Ti$_5$Se$_4$ (100)/sodium chloride (100), coincidence cell 3 by r²SCAN+rVV10 => minimum interfacial distance 2.65 Å, interface dipole 0.541 eV